Calculated properties

PBEsol gives Pt2GeSi (Pmma) (+1% biaxial strain in the (001) plane) an average DOS within approximately ±0.2 eV of the Fermi level of 0.171 states/eV per atom and a mean in-plane normal stress in the tension-positive convention of 2.408 GPa.

PBE predicts that antiperovskite La3InN (Pm-3m) has an average DOS within approximately ±0.2 eV of the Fermi level of 0.515 states/eV per atom.

LAK gives SnReS4 (P3m1) (1 GPa) an average DOS within approximately ±0.2 eV of the Fermi level of 0.396 states/eV per atom, a spin polarization near the Fermi level of 16.85 % and a maximum spin magnetic moment on a single atom of 1.147 μB.

LAK gives BiSb3SeTe5 (Imm2) (under biaxial strain of +1.5% in the (001) plane) an average DOS within approximately ±0.2 eV of the Fermi level of 0.529 states/eV per atom.

PBE predicts that tungsten silicide (P4/mmm) has an average DOS within approximately ±0.2 eV of the Fermi level of 0.548 states/eV per atom.

revTPSS gives W2IrNi (Pmmm) an average DOS within approximately ±0.2 eV of the Fermi level of 0.694 states/eV per atom and a mean carrier speed at the Fermi energy of 4.021 10⁵ m/s.

PBE gives TiPt2NiSi4 (Pm) (+2% strain applied along the [010] axis) an average DOS within approximately ±0.2 eV of the Fermi level of 0.565 states/eV per atom, a strain energy of 1.781 meV atom⁻¹ and a σ_uniaxial (tensile > 0) of 1.914 GPa.

PBE predicts that Ba2Sb (I4/mmm) (under +3.6% shear between [110] and [001]) has an average DOS within approximately ±0.2 eV of the Fermi level of 0.601 states/eV per atom, a strain energy of 2.023 meV atom⁻¹ and a shearing stress of 0.419 GPa.

WC gives MoAg (Cmmm) (+1.2% biaxial strain in the (010) plane) an average DOS within approximately ±0.2 eV of the Fermi level of 0.678 states/eV per atom and a mean carrier speed at the Fermi energy of 5.605 10⁵ m/s.

PBEsol gives tungsten digermanide (I4/mmm) (+1.5% axial strain along [001] at fixed cross-section) an average DOS within approximately ±0.2 eV of the Fermi level of 0.310 states/eV per atom, a mean carrier speed at the Fermi energy of 4.782 10⁵ m/s, a strain energy of 3.642 meV atom⁻¹ and a σ_uniaxial (tensile > 0) of 5.259 GPa.

LDA gives AgCu5Sn2 (Pm) (under biaxial strain of +1% in the (001) plane) an average DOS within approximately ±0.2 eV of the Fermi level of 0.269 states/eV per atom, a strain energy of 1.141 meV atom⁻¹ and a mean in-plane normal stress in the tension-positive convention of 1.327 GPa.

PBEsol gives zinc-blende Sn0.5Ge0.5 (remark: doubtful) an average DOS within approximately ±0.2 eV of the Fermi level of 0.063 states/eV per atom.

WC gives Co2PtNiSi4 (Pm) an average DOS within approximately ±0.2 eV of the Fermi level of 0.255 states/eV per atom.

LDA gives Ag5NiSn2 (Pmm2) (9 GPa) an average DOS within approximately ±0.2 eV of the Fermi level of 0.319 states/eV per atom.

PBEsol predicts that tantalum disilicide (I4/mmm) has an average DOS within approximately ±0.2 eV of the Fermi level of 0.279 states/eV per atom.

rSCAN gives CoCu3 (Cmmm) an average DOS within approximately ±0.2 eV of the Fermi level of 0.495 states/eV per atom, a mean carrier speed at the Fermi energy of 4.520 10⁵ m/s, a spin polarization near the Fermi level of -45.35 % and a maximum spin magnetic moment on a single atom of 1.869 μB.

r2SCAN+rVV10 predicts that InBN2 (P-3m1) has an average DOS within approximately ±0.2 eV of the Fermi level of 0.164 states/eV per atom.

PBEsol predicts that AuCu3-type LaTl3 has an average DOS within approximately ±0.2 eV of the Fermi level of 0.534 states/eV per atom, a mean carrier speed at the Fermi energy of 6.340 10⁵ m/s, a GH of 24.52 GPa, a Young's modulus (Voigt–Reuss–Hill average) of 63.96 GPa, a C11 of 80.18 GPa and a C12 of 41.55 GPa.

PBEsol gives Nb2CN (P4/mmm) (under +1.5% shear between [110] and [001]) (remark: doubtful: the differences between the cells may be largely numerical noise or rounding) an average DOS within approximately ±0.2 eV of the Fermi level of 0.431 states/eV per atom.

PBEsol gives a freestanding sheet of vanadium(IV) selenide an average DOS within approximately ±0.2 eV of the Fermi level of 0.643 states/eV per atom, a spin polarization near the Fermi level of -16.98 % and a maximum spin magnetic moment on a single atom of 0.369 μB.

r²SCAN predicts that TaMnPb2Si2 (C2/m) has an average DOS within approximately ±0.2 eV of the Fermi level of 0.484 states/eV per atom, a spin polarization near the Fermi level of -19.11 % and a maximum spin magnetic moment on a single atom of 3.974 μB.

r²SCAN predicts that Ti3MoSi4 (Pm) has an average DOS within approximately ±0.2 eV of the Fermi level of 0.538 states/eV per atom.

PBE gives ordered Hf0.25Ti0.75Si (Pm) (under biaxial strain of -1.5% in the (001) plane) an average DOS within approximately ±0.2 eV of the Fermi level of 0.304 states/eV per atom, a strain energy of 6.189 meV atom⁻¹ and a mean in-plane normal stress in the tension-positive convention of -4.299 GPa.

r²SCAN gives Ni5Zn4Ga (P4/m) (-1.2% strain applied along the [001] axis) an average DOS within approximately ±0.2 eV of the Fermi level of 0.454 states/eV per atom, a strain energy of 0.384 meV atom⁻¹ and a σ_uniaxial (tensile > 0) of -1.308 GPa.

TPSS gives HFeO2 (Pmn2_1) an average DOS within approximately ±0.2 eV of the Fermi level of 0.244 states/eV per atom, a spin polarization near the Fermi level of -99.88 % and a maximum spin magnetic moment on a single atom of 0.917 μB. Experimentally, HFeO2 (α (goethite), Pnma) has an ordered moment of 4 μB (for Fe).

WC predicts that ZrTaNb2N4 (P-6m2) has an average DOS within approximately ±0.2 eV of the Fermi level of 0.223 states/eV per atom.

PBE predicts that antiperovskite Cr3GaN has an average DOS within approximately ±0.2 eV of the Fermi level of 0.972 states/eV per atom.

RPBE gives Ca3Ce3CdPb (R-3m) an average DOS within approximately ±0.2 eV of the Fermi level of 2.247 states/eV per atom, a spin polarization near the Fermi level of 47.58 % and a maximum spin magnetic moment on a single atom of 1.069 μB.

rev-vdW-DF2 predicts that Pt3SSe5 (P3m1) (under biaxial strain of +3% in the (0001) plane) has an average DOS within approximately ±0.2 eV of the Fermi level of 0.235 states/eV per atom, a strain energy of 19.25 meV atom⁻¹ and a mean in-plane normal stress in the tension-positive convention of 5.082 GPa.

PW91 predicts that NbMoN2 (P-3m1) has an average DOS within approximately ±0.2 eV of the Fermi level of 0.388 states/eV per atom.

LAK gives MoFeAl (I4mm) an average DOS within approximately ±0.2 eV of the Fermi level of 0.677 states/eV per atom and a mean carrier speed at the Fermi energy of 3.060 10⁵ m/s.

PBE+D3(BJ) gives AgAlTe2 (Amm2) an average DOS within approximately ±0.2 eV of the Fermi level of 0.240 states/eV per atom and a mean carrier speed at the Fermi energy of 9.097 10⁵ m/s.